Formula, Symmetry, Case, Theory, Remark, Result
Nb4Al4Si7C14, "P3m1, No. 156", -, r2SCAN, -, ΔHf -0.3 eV atom⁻¹
Cr3Pt2N2, "P-3m1, No. 164", -, r2SCAN, -, mean atomic volume 11 Å³ per atom
Cs2AgAsTe4, "Fddd, No. 70", -, r2SCAN+rVV10, -, bulk modulus 12 GPa
Mg3AsN, "P63/mmc, No. 194", -, HSE06, -, theoretical Eg^dir 0.35 eV; theoretical band gap in the presence of spin-orbit coupling 0.30 eV
BeAl14SiC12, "Cm, No. 8", -, SCAN, -, ΔHf -0.2 eV atom⁻¹
Ag2SnTe2S, "Cmc21, No. 36", -, G0W0 with spin-orbit coupling, -, theoretical band gap 0.4 eV
Mn2FeAl, Imm2, -, r2SCAN, -, theoretical density 6.18 g/cm^3; E_hull (compound itself excluded from the hull) 25 meV per atom; E_coh per atom 3.84 eV atom⁻¹; DOS(EF) 0.42 per eV per atom
Ti2CN, "P63/mmc, No. 194", -, r2SCAN, -, mean atomic volume 10 Å³ per atom
Ni9Pt7, "R-3m, No. 166", (01-15)-oriented surface, r2SCAN, -, surface formation energy 2.0 J/m²
Sc4Ir3Hg2, Cmmm, -, r2SCAN, -, theoretical density 11.43 g/cm^3; E_hull (compound itself excluded from the hull) 18 meV per atom; E_coh per atom 5.12 eV atom⁻¹; DOS(EF) 0.35 per eV per atom
Lu3HfN4, R-3m, (01-18) surface, r2SCAN, -, vacuum work function 1.9 eV
Y5Se2S5, "C2/m, No. 12", -, PBEsol, -, theoretical density 4.63 g/cm^3; E_hull (compound itself excluded from the hull) 17 meV per atom; DOS(EF) 0.12 per eV per atom
Zr5Si2C2N6, R-3m, -, r2SCAN, -, net spin moment 0.0 μB per atom
TiSb2O6(OH)2, "C2/m, No. 12", -, HSE06, -, theoretical band gap 2.4 eV
La6AgSb5, "C2/m, No. 12", (10-1)-oriented surface, r2SCAN, -, surface formation energy 0.6 J/m²
W4C3O2, R-3m, (0001) surface, r2SCAN, -, vacuum work function 7.2 eV
NaSrCaInO4, "P2/c, No. 13", -, r2SCAN, -, theoretical density 4.95 g/cm^3; E_coh per atom 4.79 eV atom⁻¹
Tl2SnO3, "Cmcm, No. 63", -, r2SCAN, -, net spin moment 0.0 μB per atom
TaNbC, "P-3m1, No. 164", -, r2SCAN, -, net spin moment 0.0 μB per atom
pyrite-type platinum dibismuthide, "Pa-3, No. 205", (210)-oriented surface, r2SCAN+rVV10, -, vacuum work function 4.4 eV
BiSbS3, R3m, (0001) surface, r2SCAN+rVV10, -, surface formation energy 0.1 J/m²
LaNiO3, "P21/c, No. 14", -, r2SCAN, -, theoretical Eg^dir 1.14 eV
Ti7C5As4, "R-3m, No. 166", -, r2SCAN, -, theoretical density 5.07 g/cm^3; E_coh per atom 5.97 eV atom⁻¹; DOS(EF) 0.184 per eV per atom
B96CO15, R3m, -, r2SCAN, -, mean atomic volume 7 Å³ per atom
Sn4SF6, R3, interstitial H, "the study of a defect (r2SCAN+rVV10, against HSE06's band edges)", -, defect formation energy at mid-gap under the most favorable growth conditions 1.41 eV
AlTaO4, C2/m, (40-1) surface, r2SCAN, -, surface formation energy 1.0 J/m²
LiPt4Cu7, "P2/m, No. 10", -, r2SCAN, -, shear modulus μ 55 GPa; E-modulus 150 GPa
AgPb7Al16Se16S16, "P2, No. 3", -, HSEsol, the magnetic order is undecided, net spin moment 0.0 μB per atom
HfBe2, "P6/mmm, No. 191", (10-11)-oriented surface, r2SCAN, -, vacuum work function 3.9 eV
RbNaGe2O5, "P21/c, No. 14", -, HSE06, -, ΔHf -1.8 eV atom⁻¹
Mo3Te3I, "R-3, No. 148", (10-11)-oriented surface, r2SCAN, -, vacuum work function 4.9 eV
WMoCo2B2, "Pmn21, No. 31", -, r2SCAN, -, shear modulus μ 205 GPa; E-modulus 513 GPa